Simulation summary

formula & symmetry & functional & result \\
\hline
HfNI & R-3m, no. 166 & a calculation of effective masses (r2SCAN on HSE06+D3's structure, without spin-orbit coupling) & smallest principal effective mass of holes 0.46 m_0; highest hole effective mass in any crystal direction 2.23 m_0; separation ΔE between the top valence band and the next lower band at the hole band edge 0.00 eV; minimum interband spacing to the next-higher band over near-edge electron states 1.29 eV; minimum splitting between the top two valence bands near the VBM 0.00 eV \\
Li2PdCd intermetallic & Fm-3m, no. 225 & r2SCAN & flat-surface absorptance averaged over the solar spectrum 18 %; −ε1/ε2 at 633 nm 3.69; power reflection coefficient at 633 nm 88 %; daylight transmittance at a film thickness of 10 nm 48 %; polarization contrast in reflectance at 633 nm 0 points; ωp,mid/ωp,max (principal values) 1 \\
NaPbP & P63/mmc & r2SCAN & volume 23.3 A^3/atom \\
Th3Pd4 intermetallic & R-3, no. 148 & r2SCAN, from the Fermi surface & direction-averaged plasma frequency 2.57 eV \\